- otherwise H-covered Si(001)-2×1 under −1.5% in-plane strain, reaction Cl* + H* → HCl(g) (recombinative desorption) at neighbouring atoms of two dimers in one row (Si-Cl and Si-H), A = 2.29 nm² per surface cell: HSE06-D3(BJ)//r2SCAN+rVV10 (remark: not checked against measurements) net reaction energy to the desorbed, separated products 3.18 eV
- pristine am-InGaZnO<sub>4</sub> surface, surface O atom (bonded to 2 Ga, and to Al of the adsorbate; 0.4 Å below the adsorbate-free surface's top heavy atom) beside intact adsorbed AlMe2(OiPr), surface coverage 0.86 nm⁻²: PBEsol ΔSCF on r2SCAN+rVV10 geometries (remark: its lab check passed, but had no case like this; one small patch, and a learned potential made the glass) O 1s XPS binding energy referred to the vacuum level of the surface before adsorption and calibrated to a single measured peak 537.20 eV, O 1s binding energy shift relative to the substrate peak 1.11 eV